Simulation summary

Formula & System & Functional & Remark & Result \\
\hline
Mg2Ga2S5 & sheet, two layers, parallel, S over Ga & HSE06+D3 & - & calculated lowest direct band-gap energy E_dir 2.494 eV; interlayer binding energy of the bilayer 0.213 J m⁻² \\
SiS2 & sheet, two layers, turned 180°, S over a deeper S & HSE12s & - & calculated lowest direct band-gap energy E_dir 2.903 eV \\
GaSe & sheet, two layers, turned 180°, Se over Se & HSE06+D3 & - & calculated lowest direct band-gap energy E_dir 2.503 eV; interlayer binding energy of the bilayer 0.136 J m⁻² \\
Sb₂SSe₂ & free-standing 2D crystal, 2L, θ = 180°, Se atop S & HSE03 & - & calculated lowest direct band-gap energy E_dir 0.662 eV \\
Ag₂BrI & free-standing 2D crystal, 2L, θ = 180°, I atop Ag & SCAN & - & calculated lowest direct band-gap energy E_dir 1.599 eV \\
Ca₂In₂S₅ & free-standing 2D crystal & GW (G0W0 from r2SCAN) & - & calculated lowest direct band-gap energy E_dir 2.694 eV \\
InGaSSe₂ & free-standing 2D crystal, parallel-stacked bilayer, Se on top of Se & LAK & doubtful: the gap is so narrow that the bands may be crossed or inverted & calculated lowest direct band-gap energy E_dir 0.031 eV \\
GeP & sheet, two layers, parallel, P over Ge & HISS & - & calculated lowest direct band-gap energy E_dir 2.874 eV \\
Te₂Se & free-standing 2D crystal & HSE06+D3 & - & calculated lowest direct band-gap energy E_dir 1.495 eV \\
Pb₂Bi₂S₅ & free-standing 2D crystal & HSE06 & - & calculated lowest direct band-gap energy E_dir 1.440 eV \\
NiO₂ (nickel dioxide) & free-standing 2D crystal, double layer, interlayer rotation 180°, O–O eclipsed across the interface & r2SCAN+D3(BJ) & - & calculated lowest direct band-gap energy E_dir 1.872 eV \\
In2SeS & sheet, two layers, parallel, S over In & HSE06@PBE & - & calculated lowest direct band-gap energy E_dir 1.908 eV \\
LuOBr & sheet, two layers, parallel, Br over Br & HSE06+D3 & - & calculated lowest direct band-gap energy E_dir 5.210 eV; interlayer binding energy of the bilayer 0.144 J m⁻² \\
Sc₂Se₃ (scandium(III) selenide) & free-standing 2D crystal, 180°-twisted bilayer with Se directly above non-interfacial Se & HSE06+D3 & - & calculated lowest direct band-gap energy E_dir 2.908 eV \\